mBJ run on SnSrHf2O6 [Pmm2, #25] finished: calculated band gap = 3.95 eV